tetragonal BaAg2O2 (space group I41/amd)
functional: r2SCAN meta-GGA
bulk modulus: 67 GPa

tetragonal Fe4Pt (space group I4/m), double counting: fixed, bands: r2scan, kelvin: 600
functional: r2SCAN+DMFT at 600 K with a fixed double counting, paramagnetic
DMFT-calculated electronic gap of the paramagnet: 0.0 eV
instantaneous local moment from dynamical mean-field theory: 2.536 μB

orthorhombic Ti3Ni4As4 (space group Immm)
functional: r2SCAN meta-GGA
modulus of rigidity: 64 GPa
modulus of elasticity: 170 GPa

half-Heusler LiCdSb
functional: derived from AFQMC on cohesion (with the RPA's size correction)
correlation part of the cohesive energy: 1.19 eV per atom

rhombohedral Sr4NiRe2O12 (space group R-3m)
functional: HSE06 hybrid DFT
computed minimum direct band gap: 3.07 eV

ScCoAl (space group Amm2)
functional: r2SCAN meta-GGA
atomic volume: 15.5 Å3/atom

orthorhombic Sr3SnS4 (space group Pmmm)
functional: r2SCAN meta-GGA
magnetic moment per atom: 0.00 μB per atom

tetragonal V2RuB2 (space group P4/mbm), (201) surface
functional: r2SCAN meta-GGA
E_surf: 2.89 J m⁻²